formula, system, functional, remark, result
H-covered 4H-SiC(000-1) with bilayer steps, "loss peak (mostly the Si-H stretch of SiH bonded to three C) in the infrared difference spectrum (after less before, reacting groups only, field normal to the surface, 20 cm-1 line width) of the step H* + H* → H2(g) (at two neighbouring atoms of a step's edge (Si-H and Si-H); with very narrow terraces), 2.6 nm² cell", r2SCAN+rVV10, not checked against measurements; the product may have lower forms, "loss of infrared intensity per cell, expressed as that of a single line of equal height 12 km/mol"
free pair of neutral lithium and tantalum atoms, "lowest-energy electronic solution found, interaction potential in units of the bare nucleus–nucleus Coulomb energy", scalar-relativistic r2SCAN, "not checked against measurements; lacks spin-orbit coupling, which matters here", φ(r = 0.7 Å) 0.0270; φ(r = 0.8 Å) 0.0191; φ(r = 0.9 Å) 0.0135; φ(r = 1 Å) 0.00952; φ(r = 1.1 Å) 0.00668; φ(r = 1.2 Å) 0.00473
gas-phase reaction [Ge(OMe)2]2 → 2 Ge(OMe)2, -, a collision-limit estimate on r2SCAN-D4//PBE0-D3(BJ), not checked against measurements, common logarithm of an upper bound on the high-pressure-limit rate constant in s⁻¹ at 200 °C 8.3; common logarithm of an upper bound on the high-pressure-limit rate constant in s⁻¹ at 300 °C 10.2; common logarithm of an upper bound on the high-pressure-limit rate constant in s⁻¹ at 400 °C 11.6
gas-phase reaction CH3CCN(CH3)CH3 → CH3CCNCH3 + CH3, -, a collision-limit estimate on r2SCAN-D4//PBE0-D3(BJ) with Lindemann falloff, not checked against measurements, log10 of the upper limit to the rate constant in s⁻¹ at 300 °C in 100 Pa of N2 -1.4
(111)-oriented TiN with O on every N site of the next growth layer and H attached to one of every three such O atoms, "C atom (in C5H14AlO; bonded to 3 H and Al; one of 2 alike) of reacted AlMe2(OiPr) (turned into C5H14AlO (with H from the slab, on O)), surface coverage 1.08 nm⁻²", r2SCAN ΔSCF on r2SCAN+rVV10 geometries, not checked against measurements; an idealized termination; other products may be lower, "initial-state part of the C 1s shift (relative to C bonded to 3 H and Al in gaseous AlMe2(OiPr), after adding the adsorbate-free surface's work function) -0.36 eV"
hydroxylated m-HfO2(-111) (2.3 terminal OH and 2.3 μ-OH per nm²), "band of the bend of CH bonded to two C (the 4th highest in wavenumber of 9 such; 2 modes per cell) at the reacting site after the step OH* + aniline → NHPh* + H2O, cell area 1.3 nm²", r2SCAN+rVV10, such values missed their lab check in r2SCAN+rVV10; the product may have lower forms, harmonic vibrational frequency of the band's lowest mode 1164 cm-1; highest harmonic frequency in the band 1194 cm-1
GaN, "Sr dopant on a Ga site, total magnetic moment 2 μB for q = +1 and 1 μB for q = 0", HSE06, such values missed their lab check, "ħω_eff, charge state q = +1, along the +1/0 configuration coordinate 27 meV; reorganization energy in charge state 0, from the optimized geometry of charge state +1 0.58 eV; Huang–Rhys S of the final charge state 0 after a vertical transition at the geometry of charge state +1 17; ħω_eff, charge state q = 0, along the +1/0 configuration coordinate 29 meV"
"bis(1-dimethylamino-2-propoxo)nickel adsorbed on hydroxylated α-Al2O3(0001), with 15.3 bridging OH per nm²", "undissociated, 0.73 molecules/nm²", r2SCAN+rVV10, -, "total Bader charge summed over the adsorbate atoms, net of nuclear charge 0.02 e; adsorption-induced vacuum level shift -0.24 eV"
adsorbate-free Rh (111) facet, "C atom (in C2H6N; bonded to 3 H and N; one of 2 alike) of reacted Ta(NMe2)5 (split into C8H24N4Ta (on Rh) and C2H6N (on Rh)), surface coverage 1.01 nm⁻²", r2SCAN on r2SCAN+rVV10 geometries, other products may be lower, Bader charge on C in the ground state 0.35 e; q_Bader(C) with the core hole (hole charge included) -0.79 e; change in adsorbate Bader electron population from the ground state to the core-hole state (overestimates electron transfer) 0.66
the reaction HiPr-amd* → iPr-amd* + H* on Si-terminated CoSi2(111), "HiPr-amd: N,N'-diisopropylacetamidine, iPr-amd: N,N'-diisopropylacetamidinate", r2SCAN+rVV10//rev-vdW-DF2, not checked against measurements, reaction energy at infinite separation of the adsorbed species -0.52 eV
"antipolar orthorhombic (Pbca) ZrO2 with Y on 6.25% of the cation sites and compensating vacancies on 1.56% of the O sites, with the dopants filling adjacent cation planes in turn, normal to the polar phase's c axis", "stress-free, Zr30Y2O63 cell", r2SCAN+rVV10, not checked against measurements, energy relative to the polar orthorhombic Pca2_1 phase -11.7 meV per formula unit
interstitial fluorine in amorphous indium gallium zinc oxide (In:Ga:Zn = 3:1:2), "fluoride site at q = -1, F–In bond lengths 2.09, 2.30 and 2.56 Å, EF at the CBM, referenced to ½F2", HISS, a learned potential made the glass; not checked against measurements; one site in one model, energy of formation for charge state -1 -3.38 eV